DFT results

Y4H11F in Cm, on the lattice of La4H11F / N12-SX (remark: doubtful: a control may not isolate what it is meant to, or may not be quite as described) / calculated bandgap energy 1.64 eV
CrFe2S4 in P-1 / HSE / total magnetic moment per atom 0.43 μB/atom
monoclinic Ni₃In₂Te₂ in C2/m, biaxial ε∥ = +1.5%, (100) plane / r²SCAN / unit-cell edge length a 12.19 angstrom / unit cell dimension b 4.011 angstrom / c-axis length 6.506 angstrom / density 7.968 g/cm^3 / mean nearest-neighbour distance 2.556 angstrom / shortest In–neighbor distance in the first coordination shell 2.677 angstrom
orthorhombic K₂AgCl in Cmcm, [001]–[100] shear strain: +6.75% / DFT-LDA / calculated bandgap energy 0.00 eV